Relaxed structures from a DFT study of these cases:
- an As dangling bond (backed by one As, one Ga and one In) with Se in place of the As near the interface of Al2O3 on As-terminated In0.5Ga0.5As(001)
- an As dangling bond (backed by one As, one Ga and one In) near the interface of Al2O3 on As-terminated In0.5Ga0.5As(001)

They can include metastable forms and reference structures, such as a clean host or a free molecule. Learned potentials proposed many of the starting structures, and made any amorphous part.

A periodic cell (Al58As55Ga24H3In24O81Se, charge -1, net moment 1 μB), relaxed in HSE06:
246
Lattice="11.849 0 0 0 11.7451 0 -0.5169 -0.4714 31.2563" pbc="T T T"
As 0.941 0.743 0.221
As 7.949 2.084 0.227
As 4.153 4.714 0.191
As 8.119 7.741 0.268
As 10.647 4.816 0.391
H 5.254 5.744 0.398
As 0.653 6.486 0.486
As 3.46 9.336 0.63
As 9.595 9.69 0.653
In 11.806 2.749 1.571
In 5.784 8.72 1.562
Ga 2.654 11.462 1.606
Ga 8.52 0.004 1.748
In 5.716 2.935 1.681
Ga 2.623 5.708 1.888
Ga 9.007 5.923 1.86
In 11.689 8.594 1.886
As 4.113 1.295 3.021
As 10.087 1.378 3.114
As 7.381 4.402 3.116
As 4.186 7.181 3.18
As 7.246 10.171 3.21
As 1.414 4.115 3.298
As 1.389 10.12 3.303
As 10.139 7.27 3.518
Ga 8.688 2.818 4.593
Ga 2.842 2.714 4.686
In 5.71 5.707 4.701
Ga 2.804 8.623 4.687
In 11.583 11.603 4.68
In 5.655 11.653 4.66
In 11.722 5.635 4.794
Ga 8.646 8.74 4.776
As 1.412 1.281 6.137
As 7.318 1.349 6.099
As 4.171 4.189 6.176
As 10.028 4.215 6.173
As 1.455 7.167 6.191
As 7.277 7.217 6.173
As 4.128 10.134 6.156
As 10.035 10.168 6.217
Ga 8.662 -0.103 7.637
In 11.671 2.759 7.626
Ga 2.796 5.675 7.642
Ga 8.671 5.739 7.62
In 11.659 8.64 7.634
Ga 2.752 11.566 7.643
In 5.758 2.756 7.673
In 5.712 8.684 7.675
As 4.141 1.276 9.115
As 10.059 1.319 9.101
As 1.404 4.233 9.107
As 7.32 4.282 9.112
As 4.136 7.155 9.106
As 10.049 7.182 9.102
As 1.386 10.113 9.116
As 7.32 10.163 9.121
In 5.73 -0.157 10.649
In 11.644 -0.15 10.593
Ga 2.774 2.751 10.581
Ga 8.71 2.817 10.555
In 5.715 5.718 10.628
In 11.621 5.68 10.581
Ga 2.738 8.594 10.567
Ga 8.7 8.689 10.588
As 7.349 1.394 12.037
As 1.344 7.148 12.041
As 7.344 7.197 12.047
As 4.131 10.029 12.013
As 1.378 1.327 12.059
As 4.123 4.209 12.075
As 10.078 4.192 12.09
As 10.076 10.141 12.082
Ga 2.739 11.499 13.426
Ga 8.753 -0.022 13.51
Ga 2.663 5.628 13.515
Ga 8.717 5.716 13.503
In 5.782 2.816 13.596
In -0.201 8.632 13.572
In 5.724 8.607 13.562
In -0.172 2.768 13.651
As 4.094 1.243 14.825
As 7.28 10.306 14.833
As 4.065 7.054 14.907
As 9.98 7.193 15.013
As 1.42 10.108 14.983
As 7.321 4.396 15.084
As 10.146 1.289 15.177
As 1.333 4.275 15.176
Ga 8.582 8.866 16.306
In 5.561 -0.201 16.413
Ga 2.702 2.526 16.422
Ga 2.85 8.617 16.395
Ga 8.738 2.922 16.472
In 5.493 5.661 16.611
In -0.17 5.992 16.647
In -0.172 11.361 16.73
As 6.508 7.945 17.523
H 8.424 0.289 17.719
As 7.334 1.347 17.747
As 2.07 0.559 17.789
As 4.551 3.43 17.766
As 10.265 9.469 17.941
As 4.656 9.583 17.894
Se 1.488 7.435 18.015
As 10.022 4.558 18.229
Al 3.001 3.974 19.424
O 9.637 -0.198 19.753
O 1.394 4.627 19.767
O 6.885 5.897 19.822
Al -0.18 3.758 19.867
Al 6.928 7.848 19.903
O 0.002 1.981 19.982
Al 8.642 5.714 19.967
Al 1.571 1.068 20.09
Al 7.484 1.743 20.167
O 6.952 9.616 20.18
O 4.537 0.375 20.317
O 8.766 7.484 20.414
Al 10.412 1.088 20.516
O 9.139 2.362 20.523
O 3.825 5.192 20.519
Al 8.357 10.665 20.461
Al 5.636 10.827 20.588
Al 4.522 1.996 20.721
O 2.754 2.515 20.679
O 6.13 2.806 20.697
O 7.147 0.163 20.911
Al 5.476 5.761 20.861
Al 2.116 5.906 20.949
O 5.47 7.522 21.092
O 1.13 -0.089 21.306
O 2.649 7.548 21.428
O 11.152 3.877 21.606
O 8.75 4.973 21.602
O 0.388 6.419 21.579
Al 9.848 8.265 21.649
O -0.306 8.908 21.852
O 9.143 9.897 21.86
Al 9.342 3.343 22.019
Al 4.16 8.335 22
O 4.746 10.054 22.002
O 10.5 0.775 22.29
Al 6.197 3.344 22.446
O 2.016 4.81 22.447
O 6.249 5.145 22.397
Al 1.093 7.87 22.378
Al 0.643 10.415 22.369
O 4.439 2.684 22.48
Al 2.724 3.23 22.648
Al 0.226 5.012 22.607
O 7.808 2.568 22.651
Al 7.934 5.917 22.903
O 9.28 7.187 22.981
O 1.923 9.423 23.039
Al 9.736 10.89 23.194
Al 11.437 1.891 23.31
O 1.257 2.483 23.277
Al 4.799 11.002 23.558
O 5.898 0.768 23.746
O 10.107 3.015 23.68
O 4.116 7.753 23.716
O 11.4 10.748 23.817
O 8.472 0.038 24.012
Al 7.478 1.5 24.012
O 3.545 0.539 24.099
O 1.25 7.309 24.079
O 7.093 7.058 24.239
O 6.13 3.175 24.307
O -0.381 5.186 24.301
Al 4.639 1.973 24.406
O 8.332 4.881 24.374
O 6.129 10.025 24.359
Al 2.588 8.588 24.543
O 9.044 9.449 24.517
O 3.237 3.323 24.588
Al 8.812 7.73 24.615
Al 5.396 7.204 24.778
O 3.769 9.996 24.839
Al 9.976 4.316 24.882
Al 7.711 10.458 24.94
O 0.015 1.424 24.975
Al 6.688 4.665 25.079
Al 1.563 2.426 25.167
O 5.116 5.5 25.255
Al 0.837 6.095 25.308
Al -0.113 -0.25 25.376
Al 3.029 -0.269 25.651
O 7.908 1.688 25.802
Al 3.606 4.628 25.785
O 2.495 5.924 25.936
O 1.364 10.77 25.932
O 9.586 7 25.954
Al 5.316 9.868 25.974
O 4.947 1.998 26.242
O 1.011 3.71 26.216
O 2.473 1.33 26.26
O 5.33 8.111 26.31
O 2.236 8.461 26.301
O 9.874 3.48 26.437
O 10.354 0.087 26.475
Al 9.531 1.696 26.591
O 7.11 10.268 26.58
Al 6.56 2.366 26.735
O 6.828 4.128 26.732
O 0.318 6.72 26.898
O 4.417 11.13 26.867
Al 10.611 7.565 27.229
O 11.157 9.268 27.259
Al 1.149 9.577 27.326
O 3.519 3.874 27.436
Al 3.514 2.054 27.511
Al 2.165 7.01 27.453
Al 1.126 3.672 27.953
Al 5.217 7.638 28.042
Al 10.643 10.849 27.971
O 3.843 6.548 28.246
Al 7.697 10.041 28.239
Al 9.704 3.732 28.288
Al 6.767 4.867 28.33
O 6.905 2.05 28.403
O 9.382 1.96 28.36
O 6.598 6.6 28.42
O 8.399 8.489 28.39
O 0.481 11.139 28.374
O 1.863 2.143 28.6
O 1.795 8.47 28.641
Al 4.761 11.239 28.627
O 11.369 4.12 28.658
O 8.474 4.936 28.745
O 1.699 5.298 28.696
O 9.059 11.14 28.689
O 10.355 6.775 28.82
O 4.718 9.176 28.778
O 4.463 1.358 28.881
Al 3.623 4.907 28.957
O 6.557 11.198 28.992
Al 8.448 6.879 29.089
Al 8.003 0.83 29.18
O 5.436 4.119 29.201
O 2.997 11.057 29.19
Al 1.569 0.474 29.341
Al -0.069 5.745 29.322
Al 3.075 9.293 29.578
Al 5.678 2.374 29.676
H 9.489 9.437 30.479

A periodic cell (Al58As55Ga24H3In24O81Se, charge -2), relaxed in HSE06:
246
Lattice="11.849 0 0 0 11.7451 0 -0.5169 -0.4714 31.2563" pbc="T T T"
As 0.908 0.707 0.188
As 7.983 2.048 0.176
As 4.187 4.747 0.222
As 8.114 7.749 0.238
As 10.642 4.834 0.423
H 5.284 5.775 0.443
As 0.653 6.499 0.523
As 3.425 9.314 0.614
As 9.593 9.691 0.628
In 5.76 8.729 1.547
In 11.795 2.732 1.551
In 5.734 2.928 1.648
Ga 2.631 11.451 1.586
Ga 8.517 0.003 1.72
Ga 2.629 5.716 1.9
Ga 8.989 5.939 1.864
In 11.671 8.611 1.894
As 4.103 1.3 2.991
As 10.073 1.376 3.106
As 7.37 4.402 3.107
As 4.175 7.197 3.191
As 7.233 10.179 3.189
As 1.404 4.109 3.283
As 1.375 10.132 3.308
As 10.117 7.289 3.522
Ga 8.677 2.823 4.586
In 5.635 11.659 4.642
Ga 2.831 2.716 4.674
In 5.695 5.707 4.696
Ga 2.786 8.634 4.694
In 11.564 11.612 4.684
In 11.705 5.635 4.777
Ga 8.621 8.756 4.777
As 1.393 1.295 6.132
As 7.292 1.361 6.088
As 4.148 4.198 6.171
As 10.009 4.226 6.165
As 1.428 7.174 6.184
As 7.25 7.229 6.168
As 4.108 10.151 6.152
As 10.004 10.186 6.22
Ga 8.629 -0.081 7.644
In 11.649 2.772 7.625
Ga 2.769 5.687 7.643
Ga 8.646 5.753 7.616
In 11.632 8.651 7.63
Ga 2.727 11.581 7.642
In 5.734 2.767 7.672
In 5.683 8.695 7.676
As 4.111 1.293 9.112
As 10.028 1.346 9.102
As 1.375 4.249 9.107
As 7.291 4.3 9.107
As 4.104 7.173 9.108
As 10.015 7.199 9.094
As 1.354 10.132 9.108
As 7.276 10.188 9.123
In 11.612 -0.131 10.596
Ga 2.744 2.766 10.587
Ga 8.679 2.846 10.57
In 5.686 5.736 10.633
In 11.583 5.696 10.58
Ga 2.699 8.615 10.572
Ga 8.665 8.714 10.582
In 5.68 -0.139 10.668
As 7.318 1.408 12.034
As 1.294 7.172 12.033
As 7.314 7.227 12.039
As 4.064 10.059 12.032
As 1.339 1.349 12.063
As 4.092 4.226 12.072
As 10.038 4.233 12.105
As 10.036 10.164 12.073
Ga 8.716 -0.004 13.527
Ga 2.617 5.65 13.502
Ga 8.69 5.78 13.533
Ga 2.658 11.515 13.477
In 5.758 2.834 13.599
In 5.694 8.645 13.553
In 11.597 8.655 13.577
In -0.211 2.792 13.658
As 4.071 1.255 14.818
As 7.256 10.312 14.846
As 4.011 7.105 14.859
As 1.291 10.143 15.043
As 7.292 4.438 15.068
As 9.923 7.277 15.064
As 10.115 1.305 15.181
As 1.283 4.318 15.165
In 5.546 -0.185 16.421
Ga 2.665 2.558 16.391
Ga 2.808 8.661 16.374
Ga 8.48 8.897 16.432
Ga 8.726 2.968 16.453
In 5.414 5.69 16.551
In -0.198 6.071 16.662
In 11.518 11.359 16.89
As 6.428 7.915 17.544
As 2.024 0.539 17.693
As 7.317 1.416 17.722
As 4.539 3.476 17.681
H 8.423 0.352 17.783
As 4.611 9.591 17.878
Se 1.521 7.44 18.002
As 10.039 4.592 18.225
As 9.889 9.682 18.219
Al 3.044 3.958 19.407
O 1.456 4.665 19.768
O 6.889 5.807 19.795
O 0.053 2.093 19.861
Al -0.132 3.866 19.868
Al 6.94 7.772 19.919
Al 1.59 1.114 19.971
Al 8.641 5.63 19.998
Al 7.48 1.738 20.127
O 6.949 9.521 20.162
Al 8.527 10.458 20.248
O 4.655 0.324 20.385
O 9.126 2.382 20.436
O 2.814 2.45 20.482
O 3.851 5.152 20.534
O 8.733 7.38 20.493
Al 10.536 1.298 20.592
Al 5.777 10.788 20.603
O 10.008 -0.313 20.736
O 7.337 0.076 20.713
Al 4.498 1.929 20.806
O 6.114 2.727 20.757
Al 5.501 5.687 20.855
Al 2.174 5.893 20.97
O 5.503 7.442 21.101
O 1.066 -0.006 21.19
O 2.693 7.556 21.406
O 11.227 3.901 21.63
O 8.745 4.866 21.616
O 0.444 6.433 21.559
Al 9.793 8.22 21.747
O -0.334 8.895 21.811
Al 4.224 8.309 21.973
O 8.942 9.728 21.958
O 4.817 10.016 21.992
Al 9.402 3.25 22.097
Al 0.61 10.451 22.215
Al 1.112 7.923 22.306
O 10.428 1.408 22.383
O 6.247 5.078 22.391
O 4.378 2.679 22.513
Al 6.223 3.279 22.486
O 2.039 4.826 22.497
Al 0.235 5.082 22.634
Al 9.746 11.254 22.56
O 7.846 2.496 22.69
Al 2.766 3.325 22.933
Al 7.912 5.847 22.877
O 1.905 9.505 22.947
O 9.314 7.056 23.047
Al 11.412 2.254 23.52
O 1.299 2.51 23.475
Al 4.855 10.983 23.528
O 11.294 10.98 23.504
O 5.941 0.76 23.691
O 4.117 7.759 23.696
O 10.11 3.376 23.826
O 8.562 -0.121 23.865
Al 7.577 1.338 23.973
O 1.298 7.407 24.026
O 3.593 0.539 24.108
O 7.048 7.051 24.206
O 6.084 3.18 24.318
O -0.258 5.286 24.341
O 6.194 10.011 24.324
Al 4.692 1.941 24.439
O 8.239 4.934 24.417
Al 2.601 8.663 24.459
O 3.288 3.331 24.708
Al 8.783 7.486 24.698
Al 5.385 7.221 24.777
O 3.809 10.002 24.785
Al 7.856 10.287 24.867
O 9.068 9.115 24.991
O -0.147 1.523 25.119
Al 6.638 4.653 25.095
Al 9.949 4.696 25.069
Al -0.231 -0.255 25.165
Al 1.54 2.388 25.324
O 5.104 5.528 25.31
Al 0.905 6.238 25.271
Al 3.022 -0.306 25.61
O 8.01 1.663 25.713
O 1.274 10.765 25.744
Al 3.628 4.646 25.875
O 2.509 5.938 25.949
O 9.704 6.538 25.907
Al 5.393 9.892 25.941
O 2.256 8.499 26.236
O 2.492 1.262 26.309
O 5.008 1.918 26.259
O 5.347 8.132 26.314
O 10.309 -0.009 26.372
O 1.044 3.653 26.361
Al 9.685 1.731 26.466
O 9.879 3.567 26.476
O 7.13 10.326 26.525
Al 6.649 2.31 26.67
O 6.818 4.082 26.737
O 0.367 6.755 26.887
O 4.399 11.066 26.86
Al 10.598 7.477 27.199
O 11.157 9.187 27.214
Al 1.125 9.574 27.226
Al 2.189 7.064 27.421
Al 3.574 2.01 27.53
O 3.587 3.842 27.485
Al 10.658 10.797 27.853
Al 5.218 7.619 28.031
Al 1.12 3.605 28.075
Al 7.754 9.974 28.139
O 3.831 6.532 28.242
O 8.459 8.384 28.227
O 9.463 1.889 28.273
O 6.978 1.979 28.344
Al 9.71 3.687 28.284
Al 6.766 4.82 28.333
O 0.505 11.105 28.276
O 6.587 6.559 28.415
O 1.808 8.489 28.58
Al 4.8 11.175 28.612
O 1.916 2.091 28.654
O 9.111 11.048 28.653
O 11.363 4.053 28.759
O 8.471 4.891 28.763
O 1.702 5.22 28.784
O 10.375 6.705 28.805
O 4.723 9.141 28.803
O 4.528 1.296 28.88
Al 3.609 4.891 28.989
O 6.611 11.11 28.956
Al 8.077 0.755 29.095
Al 8.46 6.824 29.067
O 5.482 4.053 29.244
O 3.019 11.039 29.199
Al 1.574 0.413 29.312
Al -0.064 5.69 29.377
Al 5.766 2.306 29.627
Al 3.068 9.28 29.558
H 9.498 9.444 30.458
